Sc3CrC4 (Immm) was studied in r²SCAN, where its rigidity modulus equals 135 GPa and its Young's modulus of elasticity equals 321 GPa. CuSiO3 (P-62m) was studied in r²SCAN+U+rVV10, where its rigidity modulus equals 36 GPa and its Young's modulus of elasticity equals 93 GPa. Within r²SCAN, Zr$_{3}$Nb$_{2}$PtSn$_{2}$ (I4/m) is found to have a rigidity modulus of 54 GPa and a Young's modulus of elasticity of 144 GPa. Ni$_{2}$O$_{3}$ (R$\bar{3}$c) was studied in r²SCAN+U, where its rigidity modulus equals 82 GPa and its Young's modulus of elasticity equals 216 GPa. Rb$_{3}$Y$_{2}$(AsO$_{4}$)$_{3}$ (Ia$\bar{3}$d) was studied in r²SCAN, where its rigidity modulus equals 41 GPa and its Young's modulus of elasticity equals 106 GPa. Within r²SCAN, Sc2Ir5AlB2 (Cmmm) is found to have a rigidity modulus of 105 GPa and a Young's modulus of elasticity of 274 GPa. Within r²SCAN, ReRu2OsIr4 (Amm2) is found to have a rigidity modulus of 201 GPa and a Young's modulus of elasticity of 513 GPa. WRe$_{3}$C$_{4}$ (P$\bar{6}$m2) was studied in r²SCAN, where its rigidity modulus equals 273 GPa and its Young's modulus of elasticity equals 674 GPa. Within r²SCAN+rVV10, orthorhombic SrPbO3 (Pnma) is found to have a rigidity modulus of 58 GPa and a Young's modulus of elasticity of 151 GPa. MnAl$_{2}$B$_{6}$ (R$\bar{3}$m) was studied in r²SCAN, where its rigidity modulus equals 116 GPa and its Young's modulus of elasticity equals 288 GPa. Within r²SCAN, Mn$_{2}$Tl$_{3}$As$_{2}$ (I4/mmm) is found to have a rigidity modulus of 16 GPa and a Young's modulus of elasticity of 42 GPa. Ca$_{2}$Fe$_{2}$O$_{7}$ (Fd$\bar{3}$m) was studied in r²SCAN, where its rigidity modulus equals 99 GPa and its Young's modulus of elasticity equals 247 GPa. Within GGA-PBEsol, LaNi$_{2}$Rh$_{5}$B$_{2}$ (Cmmm) is found to have a rigidity modulus of 68 GPa and a Young's modulus of elasticity of 183 GPa. K$_{2}$Ba$_{10}$Ca$_{2}$Ni$_{7}$O$_{27}$ (C2) was studied in r²SCAN, where its rigidity modulus equals 49 GPa and its Young's modulus of elasticity equals 127 GPa. PbZnO$_{3}$ (R$\bar{3}$) was studied in r²SCAN, where its rigidity modulus equals 45 GPa and its Young's modulus of elasticity equals 123 GPa. Ba$_{9}$B$_{60}$O$_{20}$ (C2) was studied in r²SCAN, where its rigidity modulus equals 133 GPa and its Young's modulus of elasticity equals 310 GPa. Within r²SCAN, IrGe (P6$_{3}$/mmc) is found to have a rigidity modulus of 77 GPa and a Young's modulus of elasticity of 206 GPa. Within r²SCAN+rVV10, ScCd$_{2}$Sn (P4/mmm) is found to have a rigidity modulus of 42 GPa and a Young's modulus of elasticity of 105 GPa. Within r²SCAN, YSc$_{3}$O$_{6}$ (R3) is found to have a rigidity modulus of 81 GPa and a Young's modulus of elasticity of 210 GPa. Within r²SCAN, Mg3B6C8 (P21/c) is found to have a rigidity modulus of 114 GPa and a Young's modulus of elasticity of 274 GPa. ZrTa$_{3}$Mn$_{4}$ (Im$\bar{3}$m) was studied in r²SCAN, where its rigidity modulus equals 108 GPa and its Young's modulus of elasticity equals 279 GPa. Within r²SCAN, B$_{5}$C$_{2}$ (Aea2) is found to have a rigidity modulus of 250 GPa and a Young's modulus of elasticity of 571 GPa. Ba$_{2}$Mn$_{2}$F$_{11}$ (P3$_{2}$) was studied in r²SCAN+U, where its rigidity modulus equals 20 GPa and its Young's modulus of elasticity equals 51 GPa. Within r²SCAN, Zr3Nb4N8 (P2/m) is found to have a rigidity modulus of 157 GPa and a Young's modulus of elasticity of 391 GPa.